{"compound": "hexagonal CePtIn", "space_group": "P-62m, no. 189", "method": "r²SCAN", "remark": "without LO-TO splitting", "highest-frequency Γ mode without LO–TO splitting [cm^-1]": 160}
{"compound": "C12H22CaO14", "space_group": "C2", "method": "r2SCAN+rVV10", "remark": "without LO-TO splitting", "highest-frequency Γ mode without LO–TO splitting [cm^-1]": 3482}